crystal; symmetry; experimental value; method; remark; magnetization M [Bohr magnetons per atom]
Ge3PSi12Zr8; Pmm2, No. 25; -; r2SCAN; -; 0.00
CoGeTe; R3; -; r2SCAN; the magnetic order is undecided; 0.00
RbIr4GaAl2Si; P4/nmm; -; r2SCAN; -; 0.00
Ga2MoO6; P42/mnm; -; r2SCAN+U; -; 0.00
GeRu2Ti; P63/mmc, No. 194; -; HSE06; -; 0.09
AuKNa2O2; Pnnm, No. 58; -; r2SCAN; -; 0.00
SrCa2Ga2Si2; Immm; -; r2SCAN; -; 0.00
Pt2Ag; P-3m1; -; r2SCAN+D4; -; 0.00
MnO16Ti7; P2/m, No. 10; -; r2SCAN; -; 0.00
ordered Hf1.5Zr0.5Si; Cmmm, No. 65; -; r2SCAN; -; 0.00
TaV3C; Pnma; -; r2SCAN; -; 0.00
BaLiMg2MnO12P2; P-3, No. 147; -; r2SCAN+rVV10; -; 0.00
Mo2O11V2; C2, No. 5; -; r2SCAN+rVV10; -; 0.00
O10Re2Ti3; P42/mnm, No. 136; -; r2SCAN+U; -; 0.00
Ca9In2O12; Cmcm, No. 63; -; r2SCAN; -; 0.00
Ru5Si3; Pbam; -; r2SCAN; -; 0.00
BiRh2Te; P-6m2, No. 187; -; r2SCAN; -; 0.00
AuRh2S4; P2/m, No. 10; -; r2SCAN+rVV10; the magnetic order is undecided; 0.00
InScSe2; R-3m, No. 166; -; r2SCAN+rVV10; -; 0.00
HfSiTe; I4/mmm, No. 139; -; r2SCAN+D4; -; 0.00
FGa2InO4; R-3m, No. 166; -; r2SCAN+rVV10; -; 0.00
S3SeSnSr3; Pm-3m, No. 221; -; r2SCAN; -; 0.00
CGaMn3; Pm-3m, No. 221; saturation moment per atom 0.852 μB (cubic perovskite, ferromagnetic cubic phase); r2SCAN; -; 0.00
Ba6MgNi2O18W3; I4/mmm, No. 139; -; r2SCAN; -; 0.00